Q: What does HSE06 ΔSCF on r2SCAN geometries give for an O atom (neighbours Zn at 1.99 Å (which has 3 O), Zn at 2.01 Å (4 O), In at 2.14 Å (5 O), In at 2.19 Å (6 O); 3.48 Å from the defect) at an O vacancy (charge +2; the missing O was bonded to 2 In and 1 Zn; nearest metals In at 2.1 Å, Zn at 2.2 Å, In at 2.3 Å, Zn at 2.6 Å and Zn at 3.2 Å) in amorphous indium-zinc oxide (1:2 In:Zn) (remark: not checked against measurements; a learned potential made the glass; without the cell's charged background, about 0.2 eV higher per unit of positive charge)?
A: The O 1s core-level shift (CLS) from the mean O binding energy in the pristine film is 0.41 eV.

Q: What does LAK on r2SCAN geometries give for an O atom (neighbours Zn at 1.98 Å (which has 4 O), Zn at 2.01 Å (2 O), In at 2.19 Å (6 O), In at 2.26 Å (5 O); 2.77 Å from the defect) at an O vacancy with one H 2.1 Å away (charge 0; as H on metal; the missing O was bonded to 1 In, 1 Ga and 2 Zn; the metals nearest to the vacant site are Zn at 1.6 Å, Zn at 1.9 Å, In at 2.2 Å, Ga at 3.0 Å and Ga at 3.5 Å) in amorphous In-Ga-Zn oxide (In:Ga:Zn = 1:1:2) (remark: not checked against measurements; a learned potential made the glass; it may ionize in a larger cell; this form is never the stable one in HSE06)?
A: The ¹⁷O isotropic hyperfine coupling constant is -28.2 MHz, the ¹⁷O HFC tensor principal value of least magnitude is -21.3 MHz, the ¹⁷O HFC tensor principal value of intermediate magnitude is -21.6 MHz and the principal value of A(¹⁷O) with the largest magnitude is -41.8 MHz.

Q: What does B2GP-PLYP-D3(BJ)//ωB97X-D3(BJ) give for the gas-phase dissociative electron attachment e⁻ + YCp2H → YCpH⁻ + Cp (remark: not checked against measurements)?
A: The thermochemical threshold at 0 K is 4.12 eV.

Q: What does G0W0@ωB97X-D3(BJ)//ωB97X-D3(BJ) give for gaseous SiI(NMe2)2 (name: bis(dimethylamido)iodosilicon) (remark: not checked against measurements)?
A: The vertical ionization energy from occupied level 19 (counted from the HOMO, degenerate levels as one) is 20.5 eV, the vertical ionization energy from occupied level 20 (counted from the HOMO, degenerate levels as one) is 20.8 eV, the vertical ionization energy from occupied level 21 (counted from the HOMO, degenerate levels as one) is 20.9 eV, the vertical ionization energy from occupied level 22 (counted from the HOMO, degenerate levels as one) is 23.1 eV, the vertical ionization energy from occupied level 23 (counted from the HOMO, degenerate levels as one) is 27.8 eV and the vertical ionization energy from occupied level 24 (counted from the HOMO, degenerate levels as one) is 28.2 eV.

Task: estimate the optB88-vdW//rev-vdW-DF2 result for CH3 adsorbate on Al/Ni-terminated NiAl(110) with a preadsorbed iPr-dad density of 1.2 nm⁻² (1.64 nm² cell, iPr-dad: 1,4-diisopropyl-1,4-diazabutadiene) (remark: the same calculation in rev-vdW-DF2 missed its lab check on clean surfaces; the clean surface's cell may differ in width).
Answer: change in E_ads with respect to the pristine surface (positive = less strongly bound) -0.03 eV

Task: estimate the r2SCAN on HSE06 geometries result for a H_i-Zn_Al pair in w-aluminum nitride (charge +1, spin 1/2, about Cs symmetry, nucleus: N with 3 Al at 1.86 to 1.90 Å and 1 Zn at 1.89 Å, 3.35 Å from the atom with the most spin, mean of 2 alike).
Answer: quadrupolar coupling constant CQ for nitrogen-14 1.46 MHz and atomic spin population (Voronoi partitioning) 0.115 electrons

Task: estimate the DD-r2SCAN result for a P_Ge-C_Ge pair in germanium-I (total magnetic moment 0 μB for q = +1 and 1 μB for q = 0) (remark: a lower electronic state was found; the pair isn't bound at some charges; one vibration describes it poorly; such barriers missed their lab check, and real ones can be far lower).
Answer: classical hole-capture energy barrier from the crossing of the configuration-coordinate curves, initial charge 0 0.19 eV

Q: What does DFT-r2SCAN give for SiGe (F-43m) with Mg replacing 3.12% of the Si atoms (7.3×10²⁰ cm⁻³) (non-SOC calculation, ordered alloy host at its undoped r2SCAN lattice constants, periodic neutral impurity array) (remark: not checked against measurements; one dopant per cell can't show mixed charge states)?
A: The number of delocalised holes introduced per dopant is 2.

Q: What does RPBE//rev-vdW-DF2 give for the reaction Zr(CH3CH(CH2)CH3)CpCl2* + H* → ZrCpCl2* + CH3CH(CH3)CH3* on Al-terminated D023-ZrAl3(110) (remark: this method puts whole depositions too far uphill)?
A: The ΔE of reaction with adsorbates at infinite separation is -1.63 eV.

Q: What does harmonic transition-state theory on r2SCAN+rVV10//rev-vdW-DF2 give for the reaction Ru(PhEt)* → Ru* + PhEt* on Ru(10-11) (PhEt: ethylbenzene) (remark: the same calculation in rev-vdW-DF2 missed its lab check on barriers; DFT didn't follow the whole path)?
A: The log10 of the reverse rate constant in s⁻¹ at 300 °C, per site at unit coverages is -0.6.

Q: What does HISS give for a Si_Hf-Si_Hf pair in monoclinic hafnium oxide (total magnetic moment 0 μB for q = 0 and 1 μB for q = -1) (remark: one charge is never the lowest (negative U); from an extrapolated curve; such values missed their lab check)?
A: The relaxation energy in charge state -1, from the equilibrium geometry of charge state 0 is 3.12 eV.

Task: estimate the RPBE on r2SCAN geometries result for the recoil ejection of F from the surface of initially clean Al(111) surface with F at a coverage of 7.3 × 10¹⁴ cm⁻² (F recoil perpendicular to and away from the surface, outermost site, 1 F–Al surface bond, cell area 0.83 nm², 0 K) (remark: the same calculation in r2SCAN missed its lab check on differences between elements' cohesive energies).
Answer: single-point removal energy of neutral F with no geometry optimization 6.73 eV